Computed values

At the r2SCAN meta-GGA level, the substitutional-interstitial Cu-H pair (Cu on the Mo site) in molybdenum (Im-3m) (108-site cell, d_pair = 3.60 Å, 1 host neighbor in common, CN(H–Mo) = 4) shows a V_rel(pair) − ΣV_rel(isolated defects) of 0.1 Å³, a largest displacement among the host lattice atoms of 0.09 Å, a partial charge on copper from Bader analysis of -0.38 e, a minimum Cu-Mo distance of 2.74 Å, a Cu off-site displacement of 0.02 Å and a partial charge on hydrogen from Bader analysis of -0.52 e.